First-principles data

formula, space group, system, method, remark, result
trigonal MnPdPtO6, P312, -, LDA+U, -, largest spin moment on one atom 3.157 μB
RbNiBr3, P63/mmc, "(11-20) surface, 14.5 Å film", PBEsol, not the ground state, largest spin moment on one atom 1.370 μB
monoclinic LiCrGe2O6, C2/c, "(0 1 0) facet, film 8.5 angstroms in thickness", PBEsol+SOC, -, "largest spin moment on one atom 2.754 μB; largest orbital moment on one atom, in size 0.047 μB"
trigonal KNiAu3C6N6, P312, -, r2SCAN, -, largest spin moment on one atom 1.702 μB
cubic neptunium monotelluride (NpTe), Fm-3m, "(1 1 0) facet, film 10.8 angstroms in thickness", PBEsol, -, largest spin moment on one atom 4.040 μB
xieite (iron chromite), -, -, OFR2, -, largest spin moment on one atom 3.495 μB
monoclinic NpSe3, P2_1/m, -, HSEsol, -, largest spin moment on one atom 3.098 μB
monoclinic BaCuCoF6, C2, "(1 0 0) facet, film 8.4 angstroms in thickness", r2SCAN, -, largest spin moment on one atom 2.825 μB
tetragonal FeAlO4, I4_1md, -, r2SCAN-L, not the ground state, largest spin moment on one atom 2.034 μB
tetragonal Mg5CuNi2O8, P4/mmm, -, HSEsol, doubtful, largest spin moment on one atom 1.718 μB
K3CrH6, Fm-3m, -, PBEsol, -, largest spin moment on one atom 2.219 μB
monoclinic MgCoF5, C2/c, -, MS0, not the ground state, largest spin moment on one atom 3.257 μB
monoclinic nickel tungstate (NiWO4), P2_1/c, "(0 0 1) facet, film 7.5 angstroms in thickness", PBEsol+U, -, largest spin moment on one atom 1.730 μB
La4MnOSe6, P63mc, -, MS-PBEl, -, largest spin moment on one atom 4.346 μB
monoclinic BaVAs2O8, C2/m, "(1 0 0) facet, film 8.2 angstroms in thickness", vdW-DF2, -, largest spin moment on one atom 0.217 μB
polar orthorhombic zirconia, -, "Re replacing Zr (ReZr), 1 of 8 replaced", HISS, "doubtful: differences from other cells or methods may come from unequal k-meshes, smearings or other settings", largest spin moment on one atom 1.803 μB
MnS2, R-3m, "sheet, 1 layer", HSE06, -, largest spin moment on one atom 3.335 μB
monoclinic MnPtSe4, C2/m, -, vdW-DF2, "not the ground state; doubtful: the moment doesn't fit the electron count, so bands are partly filled on this k-mesh", largest spin moment on one atom 3.040 μB
rhombohedral lanthanum cobalt manganite (La2CoMnO6), R-3, "(11-20) facet, film 5.5 angstroms in thickness", HSE06, -, largest spin moment on one atom 3.325 μB
RbCrSe2, R3m, -, PBEsol+U+SOC, -, "largest spin moment on one atom 3.318 μB; largest orbital moment on one atom, in size 0.007 μB"
monoclinic MnS6F2, C2/m, -, SOGGA, not the ground state, largest spin moment on one atom 4.486 μB
tetragonal thulium vanadate (TmVO4), I4_1/a, -, N12, -, largest spin moment on one atom 1.740 μB
triclinic iron pyroborate (Fe2B2O5), P-1, -, HSE06, -, largest spin moment on one atom 3.575 μB
trigonal Ir2CoAl, P3m1, -, HSE06, "doubtful: the cells may be in different spin or electronic states, so their differences needn't come from the stated change", largest spin moment on one atom 1.689 μB